Simulation summary

crystal & symmetry & theory & unscreened plasma energy of free electrons [eV] & least unscreened plasma energy over polarisations [eV] & lowest plasmon [eV] & plasmonic quality −ε1/ε2 at 633 nm & sunlight absorbed by an opaque piece [%] & daylight through a 10 nm film [%] \\
\hline
orthorhombic PrGeSi & No. 74 & DFT (r2SCAN) & 5.11 & 4.28 & 14.56 & 0.40 & 36 & 24 \\